DFT results

With PBEsol on HSE06 geometries, we obtain for Pd on Ti's site in tetragonal SrTiO3 in I4/mcm (charge -2, spin 1, about Ci symmetry, nucleus: Ti with 6 O at 1.80 to 2.02 Å, 3.9 Å from the atom with the most spin, mean of 4 alike) (remark: not checked against measurements; some of the distortion may be the host's own) a ⁴⁷Ti quadrupolar coupling constant of -26.5 MHz.

Calculations on a N_O-Ti_Hf pair in monoclinic hafnium(IV) oxide (charge +2, spin 1/2, on the O site with 3 Hf at a mean 2.08 Å, about C1 symmetry, nucleus: Ti with 6 O at 1.92 to 2.26 Å and 1 N at 2.01 Å, part of the defect, 2.01 Å from the atom with the most spin) with PBEsol on HSE06 geometries (remark: not checked against measurements) yield a ⁴⁷Ti quadrupolar coupling constant of -39.6 MHz.

Calculations on Ti on Si's site next to interstitial N in 4H-SiC in P63mc (4H polytype, charge +2, spin 1/2, on the quasi-cubic site of Si, about Cs symmetry, nucleus: Ti with 5 C at 1.96 to 2.79 Å, 1 N at 2.15 Å and 2 Si at 2.64 Å, part of the defect, 2.15 Å from the atom with the most spin) with PBEsol on HSE06 geometries (remark: not checked against measurements) yield a ⁴⁷Ti quadrupolar coupling constant of 58.4 MHz.

Calculations on a Tc_Ti center in rutile titanium(IV) oxide in P42/mnm (charge -1, spin 1, about D2h symmetry, nucleus: Ti with 6 O at 1.86 to 2.05 Å, 2.84 Å from the atom with the most spin, mean of 2 alike) with DD-PBE0 on HSE06 geometries (remark: not checked against measurements) yield a ⁴⁷Ti quadrupolar coupling constant of 17.2 MHz.